Computed values

compound	space group	method	result
MgHfN$_{2}$	R$\bar{3}$m, No. 166	RPA@r²SCAN	energy of formation -1.60 eV per atom
Al$_{2}$In$_{2}$NP$_{2}$As	Pm, No. 6	TPSSh	energy of mixing from Al4NP2As and In4NP2As in the Pm structure -49.97 meV/atom